Calculated properties

compound & symmetry & case & experimental value & method & remark & result \\
\hline
ZrCoBi & F-43m & (331) surface, no spin & - & r2SCAN & may be polar & surface formation energy 1.7 J m-2 \\
manganese ditelluride & Pnnm & - & MnTe2 (Pa-3): density = 6.15 g/cm³ (from lattice constant) & r2SCAN & - & crystal density 6.00 g/cm^3; energy relative to the most stable decomposition products 26 meV atom⁻¹; total DOS at the Fermi energy 0.16 per eV per atom \\
GaBa$_3$N$_3$ & Cmcm & - & - & r2SCAN & - & net magnetization 0.0 μB per atom \\
YBiO4 & C2/c & - & - & HSE06+D3 & - & formation enthalpy -2.1 eV atom⁻¹ \\
K3TaO4 & Pmn21 & (120) surface & - & r2SCAN & - & surface formation energy 0.3 J m-2 \\
Zr24RuW7N48 & Cm & (021) surface & - & r2SCAN & - & surface formation energy 1.0 J m-2 \\
Zr$_5$N$_6$ & P6$_3$/mmc & - & - & r2SCAN & - & net magnetization 0.0 μB per atom \\
Lu$_2$AgO$_4$H(001) surface & P2$_1$/m & against: InP & - & band alignment (HSE06, as a correction to r2SCAN) & - & E$_{CBM}$ − E$_{CBM}$(InP) at the HSE06 level 2.52 eV; hole barrier height Φ$_h$ from InP (HSE06) 0.23 eV; minimum band offset relative to InP (HSE06) 0.23 eV \\
CF-type monocalcium aluminate & - & - & - & DD-r2SCANH & - & computed energy gap 8.4 eV \\
Ga$_2$Sc$_2$ZnO$_7$(11$\bar{2}$0) surface & P6$_3$mc & - & - & r2SCAN & - & surface formation energy 1.3 J m-2 \\
manganochromite (manganese chromite) & - & (100) facet & - & r2SCAN & - & r2SCAN E$_{ads}$(H$_2$, molecular) -0.17 eV \\
Au$_5$Os$_4$Re$_5$Hf$_{12}$(001) surface & C2/m & - & - & r2SCAN & on the HfAu side of (001), with the saddle 0.94 eV below the gas & activation barrier E$_a$ for dissociative adsorption of H$_2$O(g) calculated with the r2SCAN functional 0.00 eV \\
Sc5SeS5 & C2/m & - & - & r2SCAN+rVV10 & - & formation enthalpy -2.2 eV atom⁻¹ \\
P2O5 & C2/c & - & P4O10 (hexagonal, R3c): formation enthalpy = -2984 kJ/mol (298 K) & r2SCAN & - & formation enthalpy -2.1 eV atom⁻¹ \\
GaZn$_4$Li & P2$_1$/m & - & - & r2SCAN+rVV10 & - & crystal density 6.63 g/cm^3; energy relative to the most stable decomposition products 31 meV atom⁻¹; cohesive energy 2.01 eV atom⁻¹; total DOS at the Fermi energy 0.22 per eV per atom \\
OsZrB & P$\bar{6}$2m & - & - & r2SCAN & - & bulk modulus K 261 GPa \\